Simulation summary

Formula & Symmetry & Case & Theory & Result \\
\hline
MgZrF$_6$ (magnesium fluorozirconate) & Fm$\bar{3}$m & $\mathrm{Nb_{Zr}}$, 1 in 4 & PBEsol+SOC & net spin magnetic moment per cell 0.998 μB; largest local spin magnetic moment μ$_{spin}$ 0.790 μB; largest orbital moment magnitude on any atom 0.694 μB \\
double perovskite MgLa$_2$GeO$_6$ & - & $\mathrm{Al_{Ge}}$, 1 in 4 & DFT (PBEsol) & net spin magnetic moment per cell 0.936 μB; largest local spin magnetic moment μ$_{spin}$ 0.054 μB \\